DFT results

## AlInO3 in R3c, #161, (11-20) slab, 7.8 Å slab
DFT-PBE results
conduction band minimum below the vacuum level: 4.84 eV

## thallium gallium diselenide in I4/mcm, #140
DFT-PBE results
directionally averaged hole effective mass (harmonic mean): 0.670 m_0

## HfZrS4 in C2/m, #12, freestanding sheet, thickness 1 layer
DFT (LDA) results
IP: 6.57 eV

## Ta2WMo3C3N3 in P31m
DFT-r2SCAN results
mass density: 12.18 g/cc
average nearest-neighbor distance: 2.172 Å
lattice parameter along the a axis: 5.083 Å
unit cell dimension c: 5.553 Å
avg. distance from Mo to its 6 NNs: 2.175 Å

## B2NP, slab cut parallel to the (11-20) plane, slab thickness of about 7 Å, indexed in the ordered cell, P atoms nearest the surface replaced with Sb
HSE06@PBE results
calculated energy band gap: 1.23 eV

## InAlPAs in R3m, #160, (11-20) slab, 6.2 Å slab
DFT-PBE results
conduction band minimum below the vacuum level: 4.73 eV

## diyttrium carbide electride in R-3m, #166, (11-20) slab, 7.2 Å slab
DFT-PBE results
surface formation energy: 1.23 J m-2

## TiTa2NbC4 in R3m, #160
DFT-PBE results
near-Fermi-level density of states (DOS, window half-width ≈ 0.2 eV): 0.320 states/eV per atom
GH: 210.2 GPa
Hill-averaged Young's modulus: 510.4 GPa
stiffness matrix element C11: 571.7 GPa
stiffness matrix element C12: 147.3 GPa
stiffness matrix element C13: 176.6 GPa

## CdHgS2 in R3m, #160, (11-20) slab, 4.1 Å slab
HSE06@PBE results
calculated smallest direct gap: 2.490 eV

## indium monosulfide in C2/m, #12, freestanding sheet, 3-layer stack
r²SCAN+D4 results
cleaving energy: 0.42 J m-2

## GaInN2 in P3m1, #156, oxygen replacing nitrogen (ON) (next to 1 Ga and 3 In), doped with 12.5% oxygen
DFT-PBEsol results
lattice parameter along the a axis: 3.346 Å
unit cell dimension c: 5.578 Å
average distance from the impurity site to the 4 nearest atoms: 2.113 Å
atomic volume change ΔΩ/Ω0: 0.924 %

## GaPb2Sn2 in P2/c, (100) surface, 6.1 Å film
DFT-PBE results
remark: doubtful: it includes the strain energy of another functional's geometry
surface formation energy: 0.30 J m-2